formula	case	theory	remark	result
gaseous Ni(C2Me2)(CO)3⁺	doublet, cation of: (2-butyne)tricarbonylnickel	ωB97X-D3(BJ)	-	zero-point energy 2.972 eV
gaseous Zr(OH)2	name: dihydroxozirconium	ωB97X-D3(BJ)	a ground state's spin is unsure	zero-point energy 0.683 eV; lowest harmonic vibrational frequency 81 cm^-1; highest harmonic vibrational frequency 4007 cm^-1
gaseous chd	name: 1,3-cyclohexadiene	ωB97X-D3(BJ)	-	zero-point energy 3.365 eV
gaseous WMe	name: methyltungsten	ωB97X-D3(BJ)	-	zero-point energy 0.928 eV; lowest harmonic vibrational frequency 534 cm^-1; highest harmonic vibrational frequency 3081 cm^-1
gaseous ZrCp(NH2)2⁺	singlet, cation of: diamido(cyclopentadienyl)zirconium	ωB97X-D3(BJ)	-	zero-point energy 3.682 eV
gaseous NiO(OH)⁺	quintet, cation of: hydroxooxonickel	ωB97X-D3(BJ)	a ground state's spin is unsure	zero-point energy 0.341 eV
gaseous AlF3(py)	name: trifluoro(pyridine)aluminium	ωB97X-D3(BJ)	-	zero-point energy 2.731 eV
gaseous CH2FBr⁻	doublet, in loosely held pieces, anion of: bromofluoromethane	ωB97X-D3(BJ)	-	zero-point energy 0.692 eV; lowest harmonic vibrational frequency 46 cm^-1; highest harmonic vibrational frequency 3276 cm^-1
gaseous 4-FC6H4NH2⁺	doublet, cation of: 4-fluoroaniline	ωB97X-D3(BJ)	-	zero-point energy 3.018 eV
gaseous Zr(NMe2)3⁻	singlet, anion of: tris(dimethylamido)zirconium	ωB97X-D3(BJ)	more diffuse functions might bind the anion more	zero-point energy 6.594 eV
gaseous ZnCl2(thf)	name: dichloro(tetrahydrofuran)zinc	ωB97X-D3(BJ)	-	zero-point energy 3.335 eV
gaseous Rh(acac)(cod)⁻	doublet, anion of: (acetylacetonato)(1,5-cyclooctadiene)rhodium	ωB97X-D3(BJ)	the ion is at best metastable	zero-point energy 7.988 eV